RPBE//r²SCAN+rVV10 gives the reaction Pd(CH3CN)* + CH3CN(g) → Pd(CH3CN)2* at a top Pd atom (originally bonded to 4 Cl) on α-PdCl2(110) (1.55 nm² cell) (remark: not checked against measurements; a state may be metastable) a ligand uptake energy (negative = exothermic) of 0.21 eV.

RPBE//r²SCAN+rVV10 predicts that the reaction HfCl2* + F* + SiCl4(g) → HfCl3* + SiFCl3(g) at a top Hf atom (originally bonded to 6 F) on HfF4(-111) (1.78 nm² cell) (remark: not checked against measurements; a state may be metastable) has a ligand uptake energy (negative = exothermic) of 0.19 eV.